## Hf4RhPd (Cmmm), (100) surface, 6.9 Å film
HSE06 results
DOS near E$_{F}$ (about ±0.2 eV): 0.636 states/eV per atom

## PdSe2 (Pa-3), Nb substituting for Pd, 1 in 8
PET-OMat-S (machine-learned potential) results
substitution energy E$_{sub}$: -0.50 eV

## manganese cobalt germanide (MnCoGe) (P6$_{3}$/mmc, no. 194), (10$\bar{1}$0) surface, 13.9 Å film
LDA results
magnetic moment: 1.00 μB per atom

## rubidium silver zinc sulfide (RbAgZnS$_{2}$) (Cmme, no. 67)
HSE06 results
unit-cell parameter a: 5.996 angstrom
unit-cell edge length b: 13.61 angstrom
lattice parameter c: 6.399 angstrom
mass per unit volume: 4.106 g/cm^3
average nearest-neighbor distance: 2.590 angstrom
average nearest-neighbor distance around Ag (CN = 2): 2.378 angstrom

## Sn$_{5}$Ge$_{6}$C (Cm, no. 8)
optB88-vdW results
DOS near E$_{F}$ (about ±0.4 eV): 0.134 states/eV per atom

## Y2Ir3PtSi4 (C222), As substituting for Si (site 3 of 3), 1 in 12
r²SCAN+SOC results
remark: doubtful: it includes the strain energy of another functional's geometry
substitution energy E$_{sub}$: 0.82 eV

## WOF3 (Cmcm), sheet, 1 layer
vdW-DF2 results
DOS near E$_{F}$ (about ±0.2 eV): 0.830 states/eV per atom

## CsSrCl3 (P4/mbm), (100) surface, 3.9 Å film
PBEsol results
E$_{vac}$ − E$_{VBM}$: 6.36 eV

## C3N (Cmmm), neutral C vacancy (site 1 of 2), 32-atom cell
sX-LDA results
calculated maximum gap around the Fermi energy: 0.873 eV
calculated HOMO-LUMO energy gap ΔE$_{HL}$: 0.873 eV
net spin magnetic moment per cell: 2 Bohr magnetons

## V3W (P4/mmm), Nb substituting for W, 1 in 8
PBEsol results
DOS near E$_{F}$ (about ±0.4 eV): 1.346 states/eV per atom

## SnKFBr$_{2}$ (P2$_{1}$/m, no. 11)
r²SCAN+D3(BJ) results
calculated maximum gap around the Fermi energy: 3.275 eV
calculated HOMO-LUMO energy gap ΔE$_{HL}$: 3.275 eV

## intermetallic HfNbAg (P4/nmm, no. 129), (100) surface, 8.5 Å film
GAM results
vacuum work function: 3.56 eV